DFT results

1. CsRbAs2P (Fmmm): r2SCAN+rVV10 shifted to the HSE06 gap refractive index n (λ = 589 nm) 2.16
2. FeNiSn4 (P4/mcc): r2SCAN + spin-orbit coupling Fe orbital moment for magnetization along the a axis 0.081 Bohr magnetons
3. La3Rh2PtSn3 (P-62m): r2SCAN electric field gradient V_zz at Pt 0.25 ×10²¹ V/m², EFG asymmetry parameter η at the Pt site 0.00
4. Ti2VZn (P4/mmm): r2SCAN + spin-orbit coupling magnetic anisotropy energy density 0.083 MJ/m³, magnetocrystalline anisotropy energy 0.032 meV per magnetic atom
5. Ba3BiN (P63/mmc), electrons: HSE06 + spin-orbit coupling 900 K Seebeck coefficient when doped to 1e+18 carriers per cubic centimeter -621 μV/K, 900 K Seebeck coefficient when doped to 1e+19 carriers per cubic centimeter -456 μV/K, 900 K Seebeck coefficient when doped to 1e+20 carriers per cubic centimeter -271 μV/K, 900 K Seebeck coefficient when doped to 1e+21 carriers per cubic centimeter -134 μV/K
6. HgCdTeS (R3m), holes: HSE06 + spin-orbit coupling 900 K Seebeck coefficient when doped to 1e+18 carriers per cubic centimeter -17 μV/K, 900 K Seebeck coefficient when doped to 1e+19 carriers per cubic centimeter 70 μV/K, 900 K Seebeck coefficient when doped to 1e+20 carriers per cubic centimeter 142 μV/K
7. monoclinic HfO2 (P21/c), Gd_Hf defect, Δμ at the growth limit of lowest defect ΔH_f: r2SCAN with HSE06 band edges charge-state +1 formation energy (E_F at the VB maximum) 1.55 eV, charge-state 0 formation energy (E_F at the VB maximum) 2.14 eV, charge-state -1 formation energy (E_F at the VB maximum) 2.87 eV
8. Gd on Ga2AsP(001): r2SCAN areal energy density of the interface -3.95 J/m2
9. Cs3KAu2As2 (Pm), 197Au Mössbauer spectrum: r2SCAN+rVV10 Au quadrupole splitting -5.69 mm/s, electric field gradient V_zz at Au -53.6 ×10²¹ V/m², EFG asymmetry parameter η at the Au site 0.01
10. Fe3Si–CdS (000-1) interface: r2SCAN areal energy density of the interface 1.25 J/m2
11. Hf6AuSb2 (P-62m): r2SCAN electric field gradient V_zz at Au 5.67 ×10²¹ V/m², EFG asymmetry parameter η at the Au site 0.00, magnitude of e²qQ/h at the Au site 75.0 MHz, highest Au NQR frequency 37.5 MHz
12. CsAuI6 (P-1): r2SCAN+rVV10 electric field gradient V_zz at Au 12.6 ×10²¹ V/m², EFG asymmetry parameter η at the Au site 0.60
13. NaCoMnCl6 (C2/c): r2SCAN+U shifted to the HSE06 gap direct absorption edge (α = 10 μm⁻¹) 3.37 eV
14. (Ta2O5)0.455(Bi2O3)0.236(Al2O3)0.127(WO3)0.182 glass: r2SCAN (remark: a learned potential made the glass) ε(0) 18.311
15. Zn2AlO2N (Cmc21), O_N defect, host decomposition products as atomic reservoirs: r2SCAN with HSE06 band edges (remark: further charges may be stable) E_form (E_F at midgap) -0.51 eV
16. ceria (CeO2), O_i defect, Δμ at the growth limit of lowest defect ΔH_f: r2SCAN with HSE06 band edges (remark: further charges may be stable) charge-state +4 formation energy (E_F at the VB maximum) 1.16 eV, charge-state +3 formation energy (E_F at the VB maximum) 0.76 eV, charge-state +2 formation energy (E_F at the VB maximum) 0.63 eV
17. ZrSiTe (P4/nmm): HSE06 + spin-orbit coupling intrinsic S at 900 K -9 μV/K
18. RbCu2VS4 (Ama2), Mn on Cu's site, site 4b at 0.25 0.4 0.25, in the growth that favours it most: r2SCAN with HSE06 band edges E_form (E_F at midgap) 0.66 eV
19. Ca2Au2Bi (P4/mbm): r2SCAN+rVV10 electric field gradient V_zz at Au 19.2 ×10²¹ V/m², EFG asymmetry parameter η at the Au site 0.78
20. HfNb2Au (P4mm): r2SCAN magnitude of e²qQ/h at the Au site 284 MHz, highest Au NQR frequency 142 MHz
21. melilite-type Ba2MnSi2O7: r2SCAN + spin-orbit coupling magnetic anisotropy energy density 0.0013 MJ/m³, magnetocrystalline anisotropy energy 0.0015 meV per magnetic atom
22. Ba4ScU3O12 (C2/m): r2SCAN+U shifted to the HSE06 gap calculated blueshift of the absorption onset from the bandgap 0.33 eV, direct absorption coefficient at 589 nm 3.1 per μm, ideal PCE at 0.5 μm absorber thickness (direct transitions only) 18.0 %
23. Li2CuP2O7 (C2/c), at 300 K: r2SCAN four-phonon share of heat-carrying phonon scattering in per cent 10, 100 × κ_C/(κ_P + κ_C) 8
24. Hf2Cu–CdZnTe2 (001) interface: r2SCAN areal energy density of the interface 0.10 J/m2